Q: What does RPBE//rev-vdW-DF2 give for the reaction Ir(cyclo[CCHCHCHCH])(CH2CHCHCH2)* → Ir(CH2CHCHCH2)* + cyclo[CCHCHCHCH]* on Ir(100) (remark: an adsorbate's ring lies on the surface, and has nearly left its metal)?
A: The activation barrier from the adsorbed reactant is 0.85 eV.

Task: estimate the optB88-vdW//rev-vdW-DF2 result for the reaction Ni(acac)* → Ni* + acac* on Al-terminated NiAl(100) (acac: acetylacetonate) (remark: the same calculation in rev-vdW-DF2 missed its lab check; the saddle is mainly another motion than the bond's breaking).
Answer: activation barrier from the adsorbed reactant 0.23 eV

Q: What does RPBE//rev-vdW-DF2 give for Mo(CH2CHCHCH2)3(a) → Mo(CH2CHCHCH2)2(a) + CH2CHCHCH2(a) on hydrogen-precovered molybdenum (110) at 11.4 H nm⁻² (surface cell area 1.75 nm²) (remark: the barrier may be far too high, as the path may not begin at the reactant's lowest pose; the reactant is unbound in this method, so this means little)?
A: The activation barrier from the adsorbed reactant is 1.56 eV.

Task: estimate the r²SCAN+rVV10//rev-vdW-DF2 result for the reaction Ru(CH2CHCHCH2)(PhEt)* → Ru(CH2CHCHCH2)* + PhEt* on Ru(0001) precovered with 7.5 NH per nm² (1.59 nm² cell, PhEt: ethylbenzene) (remark: the same calculation in rev-vdW-DF2 missed its lab check on clean surfaces' barriers; an adsorbate's ring lies on the surface, and has nearly left its metal; the layer has a lower arrangement that the search missed; the saddle has no imaginary mode on a rigid slab; the top lies below the separated reactants or products).
Answer: activation barrier from the adsorbed reactant -0.08 eV